Simulation summary

Calculations on a surface Co atom (bonded to 9 Co, and to B of the adsorbate; 0.1 Å above the adsorbate-free surface's top heavy atom; one of 2 alike) beside reacted B2H6 (split into B2H5 (on Co) and H (on Co)) on pristine Co(0001) (adsorption density 1.19 nm⁻²) with PBEsol ΔSCF on r2SCAN+rVV10 geometries (remark: its lab check passed, but had no case like this; other products may be lower; about the mean of a spin-split line) yield an EB(Co 2p3/2) − EB(substrate Co 2p3/2) of -0.18 eV. With PBEsol ΔSCF on r2SCAN+rVV10 geometries, we obtain for a surface Co atom (bonded to H and 7 Si; 0.6 Å below the adsorbate-free surface's top heavy atom) beside reacted SiH3(NiPr2) (split into C6H16NSi (on Co and Si) and H (on Co and Si)) on bare CoSi2(111), ending in a Si-Co-Si trilayer (coverage 0.91 per nm²) (remark: its lab check passed, but had no case like this; other products may be lower) an EB(Co 2p3/2) − EB(substrate Co 2p3/2) of -0.07 eV.